{"compound": "ordered Mg0.125Cd0.375Zn0.5O", "space_group": "R-3m", "method": "PBEsol", "energy of mixing ΔE_mix (reference states: MgZnO2 and CdZnO2, both in space group R-3m) [meV per atom]": 29.80}
{"compound": "ordered Mg0.25Cd0.25Zn0.5O", "space_group": "P2/m", "method": "PBEsol", "energy of mixing ΔE_mix (reference states: MgZnO2 and CdZnO2, both in space group R-3m) [meV per atom]": 42.94}